First-principles data

We ran WC on LuSi₂NbO₈ in I4̄m2, No. 119 (remark: doubtful: it includes the strain energy of another functional's geometry) and found that its heat of formation is -2.95 eV/atom.

We ran PBE on Al₃GaN₂P₂ in P3m1, No. 156 (remark: doubtful: it includes the strain energy of another functional's geometry) and found that its heat of formation is -0.53 eV/atom.

When SnSi2Ge3 in P3m1 is calculated with r²SCAN (remark: doubtful: it includes the strain energy of another functional's geometry), the heat of formation is 0.08 eV/atom.

We ran r²SCAN on GeS₂O₆ in P2₁/c, No. 14 and found that its heat of formation is -1.36 eV/atom.

We ran PET-OMat-S (machine-learned potential) on TiNbGe₂Si₂ in C2, No. 5 and found that its heat of formation is -0.45 eV/atom.

We ran MACE-MPA-0 (machine-learned potential) on BaSrGa₈ in C2/m, No. 12 and found that its heat of formation is -0.44 eV/atom.

We ran PBEsol+D3 on Ge₃Sn₂SiN₈ in Pm, No. 6 and found that its heat of formation is -0.28 eV/atom.

We ran r²SCAN on ReW2O9 in P-3m1 and found that its heat of formation is -2.07 eV/atom.

When monoclinic CoGe in C2/m, No. 12 is calculated with PBEsol, the heat of formation is -0.29 eV/atom.

When Hf₄ZrN₅ in I4/mmm, No. 139 is calculated with LDA (remark: doubtful: it includes the strain energy of another functional's geometry), the heat of formation is -2.41 eV/atom.

When TaNi₃ in Pmmn, No. 59 is calculated with PBEsol (remark: doubtful: it includes the strain energy of another functional's geometry), the heat of formation is -0.36 eV/atom.

When CoPtNi in Imm2, No. 44 is calculated with SevenNet-l3i5 (machine-learned potential), the heat of formation is -0.05 eV/atom.